Calculated properties

formula, symmetry, case, functional, remark, result
anatase titanium dioxide, -, "nitrogen on the oxygen site, spin magnetic moments of 1 and 0 μB in charge states 0 and -1, respectively", DFT-r2SCAN, "one charge is never the lowest (negative U); the host also self-traps holes; from an extrapolated curve; such barriers missed their lab check, and real ones can be far lower", classical capture barrier from the configuration-coordinate curves (hole capture at charge -1) 0.00 eV
bixbyite indium(III) oxide, -, "molybdenum on the indium site neighboring a vacancy on the indium sublattice, on In bonded to 6 O at 2.19 Å on average and In bonded to 6 O at 2.19 Å on average, magnetization 0 μB per cell at charge +2 and 1 μB per cell at charge +1, not the lowest-energy form at charge +1", DD-r²SCAN, "one charge is never the lowest (negative U); the host also self-traps holes; such barriers missed their lab check, and real ones can be far lower", classical capture barrier from the configuration-coordinate curves (hole capture at charge +1) 0.58 eV; Marcus capture barrier (hole capture at charge +1) 0.32 eV
ordered Hf0.5Zr0.5O2, "Pc, no. 7", "germanium on the hafnium site, spin magnetic moments of 1 and 0 μB in charge states +1 and 0, respectively", DFT-HSE06, "the host also self-traps holes; from an extrapolated curve; such barriers missed their lab check, and real ones can be far lower", classical capture barrier from the configuration-coordinate curves (hole capture at charge 0) 0.07 eV; Marcus capture barrier (hole capture at charge 0) 0.08 eV
monoclinic hafnia, "P2_1/c, no. 14", "indium on the hafnium site neighboring lutetium on the hafnium site, total magnetic moment 1 μB for q = -1 and 0 μB for q = -2, metastable configuration at q = -1", DFT-r2SCAN, "one charge is never the lowest (negative U); the pair isn't bound at some charges; depends on the cell's size; the host also self-traps holes; from an extrapolated curve; such barriers missed their lab check, and real ones can be far lower", classical capture barrier from the configuration-coordinate curves (hole capture at charge -2) 0.00 eV; Marcus capture barrier (hole capture at charge -2) 0.00 eV
beta-gallium(III) oxide, -, "titanium on the gallium site neighboring a vacancy on the oxygen sublattice, Ga site with 6 O neighbours at a mean 2.00 Å and O site with 3 Ga neighbours at a mean 1.87 Å, magnetic moment 1 μ_B at q = +2 and 0 μ_B at q = +1, metastable configuration at q = +2", DFT-r2SCAN, "one charge is never the lowest (negative U); the pair isn't bound at some charges; the host also self-traps holes; such barriers missed their lab check, and real ones can be far lower", classical capture barrier from the configuration-coordinate curves (hole capture at charge +1) 0.03 eV; Marcus capture barrier (hole capture at charge +1) 0.03 eV
low quartz (silica), -, "sulfur on the oxygen site neighboring tin on the silicon site, total magnetic moment 1 μB for q = +3 and 0 μB for q = +2, metastable configuration at q = +2", HISS, "it has rearranged away from the named sites; one charge is never the lowest (negative U); an unsure charge correction; such barriers missed their lab check, and real ones can be far lower", classical capture barrier from the configuration-coordinate curves (hole capture at charge +2) 0.06 eV; Marcus capture barrier (hole capture at charge +2) 0.06 eV
cubic yttria, -, "antimony on the yttrium site, Y site, CN = 6 (O), d_avg = 2.28 Å, M = 0 μB (q = 0), 1 μB (q = -1), metastable at q = 0", DD-r²SCAN, "one charge is never the lowest (negative U); one vibration describes it poorly; such barriers missed their lab check, and real ones can be far lower", classical capture barrier from the configuration-coordinate curves (electron capture at charge 0) 0.05 eV; Marcus capture barrier (electron capture at charge 0) 0.02 eV
baddeleyite (zirconium dioxide), -, "palladium on the zirconium site, total magnetic moment 1 μB for q = -1 and 0 μB for q = -2, metastable configuration at q = -2", DFT-HSE06, "a lower electronic state was found; the host also self-traps holes; such barriers missed their lab check, and real ones can be far lower", classical capture barrier from the configuration-coordinate curves (hole capture at charge -2) 1.29 eV; Marcus capture barrier (hole capture at charge -2) 1.07 eV
wurtzite GaN, P63mc, "As on N's site next to interstitial N, net spin 0 μB at charge +3 and 1 μB at charge +2", HISS, "it has rearranged away from the named sites; one charge is never the lowest (negative U); one vibration describes it poorly; from an extrapolated curve; such barriers missed their lab check, and real ones can be far lower", classical capture barrier from the configuration-coordinate curves (electron capture at charge +3) 0.00 eV; Marcus capture barrier (electron capture at charge +3) 0.00 eV; Marcus capture barrier (hole capture at charge +2) 0.00 eV
sapphire (aluminum oxide), -, "fluorine on the oxygen site neighboring a hydrogen interstitial defect, total magnetic moment 0 μB for q = +2 and 1 μB for q = +1, metastable configuration at q = +2", DD-r²SCAN, "one charge is never the lowest (negative U); the pair isn't bound at some charges; one vibration describes it poorly; from an extrapolated curve; such barriers missed their lab check, and real ones can be far lower", classical capture barrier from the configuration-coordinate curves (electron capture at charge +2) 0.14 eV; Marcus capture barrier (electron capture at charge +2) 0.09 eV
beta-silicon nitride, "P6_3/m, no. 176", "vacancy on the silicon sublattice neighboring a hydrogen interstitial defect, spin magnetic moments of 1 and 0 μB in charge states 0 and -1, respectively", DD-r²SCAN, "from an extrapolated curve; such barriers missed their lab check, and real ones can be far lower", classical capture barrier from the configuration-coordinate curves (hole capture at charge -1) 0.22 eV
diamond cubic silicon, "Fd-3m, no. 227", "boron at a substitutional site neighboring a chromium interstitial defect, spin magnetic moments of 4 and 5 μB in charge states +1 and 0, respectively", DFT-r2SCAN, "one charge would lose its carrier to a band; such barriers missed their lab check, and real ones can be far lower", classical capture barrier from the configuration-coordinate curves (hole capture at charge 0) 0.04 eV; Marcus capture barrier (hole capture at charge 0) 0.04 eV